In the lab, the (110) surface of Al1 Sb1 (F-43m) shows an electron affinity of 3.65 eV (single crystal, (110) face, photoelectric threshold minus gap). Within HSE, the Al1 Sb1(110) surface (17.6 Å film) is found to have an E$_{vac}$ − E$_{CBM}$ of 4.0 eV.